Task: estimate the r²SCAN result for wurtz-stannite Ag$_{2}$CdGeS$_{4}$.
Answer: mass density 4.78 g/cm3, formation energy with respect to competing phases -10 meV per atom and E$_{coh}$ per atom 3.26 eV per atom
When Ag2CdGeS4 (Pmn21) is measured, the density is 4.8334 g/cm³ (orthorhombic, Pmn2_1, X-ray density).

Q: What does r²SCAN give for Fe47ZnGe16 in I4/mmm?
A: The mass density is 8.09 g/cm3, the formation energy with respect to competing phases is 8 meV per atom, the E$_{coh}$ per atom is 4.48 eV per atom and the density of states at the Fermi energy is 0.38 per eV per atom.

Q: What does r2SCAN+rVV10 give for AgCuHgSnSe4 in I-4?
A: The mass density is 6.46 g/cm3, the formation energy with respect to competing phases is 23 meV per atom and the E$_{coh}$ per atom is 3.07 eV per atom.

Q: What does r²SCAN give for Be2Si2SbP3 in C2?
A: The mass density is 3.26 g/cm3, the formation energy with respect to competing phases is 62 meV per atom and the E$_{coh}$ per atom is 3.98 eV per atom.

Q: What does r²SCAN give for NiPdAl2 in P4/mmm?
A: The mass density is 7.01 g/cm3, the formation energy with respect to competing phases is 27 meV per atom, the E$_{coh}$ per atom is 4.76 eV per atom and the density of states at the Fermi energy is 0.34 per eV per atom.

Q: What does r²SCAN give for RuCuGa2 in I4/mmm?
A: The mass density is 9.46 g/cm3, the E$_{coh}$ per atom is 4.16 eV per atom and the density of states at the Fermi energy is 0.391 per eV per atom.

Task: estimate the r²SCAN result for tetragonal yttrium pyrogermanate.
Answer: mass density 5.02 g/cm3, formation energy with respect to competing phases 8 meV per atom and E$_{coh}$ per atom 6.11 eV per atom

Task: estimate the r²SCAN result for α-Be$_{17}$Ti$_{2}$.
Answer: mass density 2.48 g/cm3, formation energy with respect to competing phases -36 meV per atom, E$_{coh}$ per atom 4.10 eV per atom and density of states at the Fermi energy 0.19 per eV per atom
Experiment gives Be17Ti2 (R-3m) a density of 2.46 g/cm³ (rhombohedral, X-ray density).

Task: estimate the r2SCAN+rVV10 result for antimony nitride in Cmc2$_{1}$, orthorhombic (non-spin-polarized).
Answer: mass density 6.13 g/cm3 and E$_{coh}$ per atom 3.49 eV per atom

Task: estimate the r²SCAN result for AgK$_{2}$P in Cmcm, orthorhombic.
Answer: mass density 3.21 g/cm3, formation energy with respect to competing phases -42 meV per atom and E$_{coh}$ per atom 2.44 eV per atom

Q: What does r2SCAN+rVV10 give for Pd$_{2}$S$_{3}$ in Pmmn, orthorhombic?
A: The mass density is 4.84 g/cm3, the formation energy with respect to competing phases is 88 meV per atom and the E$_{coh}$ per atom is 3.91 eV per atom.

Task: estimate the r²SCAN result for HeHf$_{2}$Lu$_{2}$O$_{7}$ in Fd-3m, cubic.
Answer: mass density 9.67 g/cm3, formation energy with respect to competing phases 212 meV per atom and E$_{coh}$ per atom 6.75 eV per atom